| Crystal | System | Theory | Remark | Interfacial Zr–Al contact density (Zr in the film, Al in the electrode) [per nm²] | Shortest Zr(film)–Al(electrode) distance [Å] | Mean interfacial bond length between film Zr and electrode Al [Å] |
|---|---|---|---|---|---|---|
| polar o-phase (Pca21) Hf<sub>0.5</sub>Zr<sub>0.5</sub>O<sub>2</sub>(001) with RuAl(110) top and bottom contacts shorted together | 8 cation planes thick, ordered alloy, CsCl-type RuAl strained to fit the film, abrupt single-domain model, polarization counted from cubic fluorite, with 1/2 O added and 1/2 H added for each outermost cation at its top interface, polarized toward the top interface, at the interface that the polarization points toward | r2SCAN+rVV10 | not checked against measurements | 5.0 | 3.08 | 3.12 |